Computed values

At the WC level, substitutional La on the Sr site (4-fold site) in Sr5Si2Se (space group #123) (10% La) shows a density of states within about 0.4 eV of the Fermi energy of 0.498 states/eV per atom.
At the DFT (LDA) level, a 2D sheet of SnGeSb4Se8 (space group #12) (1 layer) shows an electron affinity (EA) of 5.23 eV.
According to DFT (r2SCAN), substitutional Pd on the Pt site in CoPtSi2 (space group #31) (1 in 8) (remark: doubtful: it includes the strain energy of another functional's geometry) has a ΔE_sub of 0.59 eV.
At the RPBE level, Cu2NI(100) (space group #5) (4.7 Å film) shows a specific surface energy of 0.19 J/m2.